A (10-10) slab of hexagonal SnPtMg (P-62m) (t_film = 17.2 Å) was studied in MS-PBEl (remark: doubtful), where its DOS near EF (about ±0.2 eV) equals 0.341 states/eV per atom. Substitutional S on the O site (S_{O}) (site 2 of 4) in mullite-type Al₄Bi₂O₉ (site fraction 1/18) was studied in r2SCAN+D3(BJ), where its computed max. energy gap near EF equals 2.848 eV and its computed HOMO-LUMO gap equals 2.848 eV. Within optB88-vdW, CaIrCoSi2 (I-4m2) (remark: doubtful: it includes the strain energy of another functional's geometry) is found to have a ΔEf of -0.8 eV atom⁻¹. Within DFT-LDA, rhombohedral Al₅CuTi (R3m) is found to have a DOS near EF (about ±0.4 eV) of 0.575 states/eV per atom. Within HSE, tetragonal Ga₅Mn₂ (P4/mbm) (remark: doubtful: it includes the strain energy of another functional's geometry) is found to have a ΔEf of 0.0 eV atom⁻¹. Within HSE12s, a neutral Pd vacancy (site 1 of 3) in RuPd5GeSi2 (Amm2) (36-atom cell) is found to have a DOS near EF (about ±0.4 eV) of 0.338 states/eV per atom. A (100) slab of double perovskite strontium iron rhenium oxide (I4/m) (t_film = 5.5 Å) was studied in r²SCAN, where its electron affinity χ equals 3.3 eV. A neutral Au-on-Zn antisite (site 3 of 3) in Ba2PdAu3Zn4 (P-4m2) (30-atom cell) was studied in HSEsol, where its DOS near EF (about ±0.4 eV) equals 0.374 states/eV per atom. Within r2SCAN+D3(BJ), Ti2Ir2SiGe (Pmn21) (remark: doubtful: it includes the strain energy of another functional's geometry) is found to have a ΔEf of -0.9 eV atom⁻¹. monoclinic ZnPSeS₂ (C2/m) was studied in DFT-LDA, where its electron effective mass equals 0.22 m₀. trigonal Bi₂BaO₆ (P-31m) was studied in N12-SX, where its computed Eg^dir equals 3.000 eV. When it is measured, the band gap is 1.93 eV (PbSb2O6 type). A neutral Ge-on-Sn antisite (Ge_{Sn}) in cubic SnCd₄GeO₈ (F-43m) (56-atom simulation cell) was studied in r²SCAN, where its mean outward relaxation of the nearest neighbours around the defect equals -0.181 Å and its max. displacement of host atoms equals 0.181 Å. Within HSE, V3Pd5 (Cmmm) is found to have a DOS near EF (about ±0.4 eV) of 0.709 states/eV per atom. Within HSE, tetragonal Al₅CoRu₄ (P4/mmm) is found to have a DOS near EF (about ±0.2 eV) of 0.496 states/eV per atom. Sc substituting for Sn in CaSnO3 (R-3) (25% Sc) was studied in r²SCAN, where its a-axis length equals 5.512 Å, its c-axis lattice parameter equals 15.28 Å, its average distance from the dopant site to its 6 nearest neighbors equals 2.125 Å and its volume change per atom equals 0.233 %. Within HSE12s, a 2D slab of monoclinic ReMo₃TaS₁₀ (Cm) (thickness 1 layer) is found to have a computed E_gap of 1.0 eV. The (100) surface of KAgInCl6 (C2) (13.8 Å film) was studied in GGA-PBEsol, where its work function equals 6.4 eV. A (11-20) slab of hexagonal Co₃Ru (P-6m2) (t_film = 7.7 Å) was studied in HSE (remark: doubtful), where its work function equals 4.2 eV. Within GGA-PBEsol, a (100) slab of AlCr₂B₂ MAB phase (t_film = 8.7 Å) is found to have a work function of 4.3 eV. Within WC, a neutral Ga self-interstitial (Gaᵢ) in triclinic Ga₂Au₈Mg (P-1) (33-atom simulation cell) is found to have a DOS near EF (about ±0.4 eV) of 0.275 states/eV per atom. A (010) slab of orthorhombic Na₂RbH₃ (Immm) (t_film = 9.5 Å) was studied in HSE, where its E_surf equals 0.2 J/m^2. A film with its surfaces parallel to the (100) planes of Sn₂ZrHfS₈ (~12 Å thick) was studied in r²SCAN, where its electron affinity χ equals 5.5 eV. A neutral In vacancy (3-fold site) in InAlO3 (R3) (40-atom cell) was studied in DD-RSH-CAM (remark: doubtful), where its computed max. energy gap near EF equals 3.970 eV. tetragonal Al₂SiTe (I-42d) was studied in HSE, where its computed Eg^dir equals 1.591 eV and its hole eff. mass (directional harmonic avg.) equals 0.261 m₀.